Compound; System; Functional; Remark; Isotropic component of the aluminum-27 hyperfine interaction [MHz]; Axial part b of the aluminum-27 hyperfine interaction (A∥ = A_iso + 2b) [MHz]
θ-aluminum oxide; defect pair of oxygen-site nitrogen and hydrogen at an interstitial site, charge +1, spin 1/2, on the O site with 3 Al at a mean 1.79 Å, about C1 symmetry, nucleus: Al with 5 O at 1.87 to 2.03 Å and 1 N at 1.91 Å, 1.91 Å from the atom with the most spin; DD-PBE0 on HSE06 geometries; "this charge is never the stable one; the isotropic part lacks core polarization"; -29.5; 0.78
2H-aluminum nitride; defect pair of aluminum-site germanium and aluminum-site silicon, charge +1, spin 1/2, about Cs symmetry, nucleus: Al with 4 N at 1.88 to 1.90 Å, 3.13 Å from the atom with the most spin, mean of 2 alike; DFT-HSE06; "this charge is never the stable one; the isotropic part lacks core polarization"; -9.84; 0.36